Calculated properties

SevenNet-0 (machine-learned potential) gives CuZrSi [P6_3/mmc, No. 194] a formation energy from the elements of -0.6 eV/atom. r²SCAN+D3(BJ) predicts that Pt4Zr3As4 [I-42m, No. 121] has a hole eff. mass (directional harmonic avg.) of 0.284 m_e. DFT-HSE06 gives rock-salt YSb [Fm-3m] (on the lattice of USb) a calculated energy gap of 0.0 eV. DFT (LDA) gives GaTi2C [R3m, No. 160] (+2% [1-100] uniaxial strain, lateral dimensions fixed) a calculated energy gap of 0.0 eV. DFT-HSE06 predicts that SrCu4P3 [P4/mmm] has an average DOS within approximately ±0.2 eV of the Fermi level of 0.215 states/eV per atom. WC predicts that Sr2CuSb [Fm-3m] has an atomic volume of 29 Å³ per atom. DFT-PBEsol predicts that RbCoF3 [P4/mmm] (on the lattice of KCoF3) (remark: doubtful: it relaxed to a cell whose proportions differ from the given one's by over 8%) has a calculated energy gap of 0.0 eV. DFT-PBEsol predicts that VZrN2 [P3m1, No. 156] (+2% (0001) biaxial strain, out-of-plane dimension fixed) has an average DOS within approximately ±0.4 eV of the Fermi level of 0.651 states/eV per atom, a strain energy E_s of 13.56 meV per atom and a mean in-plane stress σ_∥ (positive = tensile) of 10.20 GPa.